1. VMoN2 (space group P-6m2, #187), (11-20) surface, 5.6 Å thick layer: PET-OMAD-S (machine-learned potential) E_surf 2.40 J/m²
2. MoRu (space group P-6m2, #187), (11-20) surface, 9.6 Å thick layer: PBEsol E_surf 2.96 J/m²
3. ordered Mg0.5Cd0.5Te (space group P3m1, #156), (11-20) surface, 4.5 Å thick layer: LDA E_surf 0.34 J/m²
4. NbP (space group I41md, #109), (110) surface, 7.0 Å thick layer: vdW-DF-C09 (remark: doubtful: it includes the strain energy of another functional's geometry) E_surf 2.71 J/m²